Simulation summary

orthorhombic Sb2Se3 in Pnma, orthorhombic, calcium atom occupying an antimony lattice site (Ca_{Sb}), Wyckoff 4c, CN = 6 (Se), d_avg = 2.95 Å | DD-RSH-CAM | d_min(Ca–Se), q = +1 2.93 Å | distance of the Ca atom from the lattice site, charge +1 0.68 Å | d_min(Ca–Se), q = -1 2.92 Å | distance of the Ca atom from the lattice site, charge -1 0.32 Å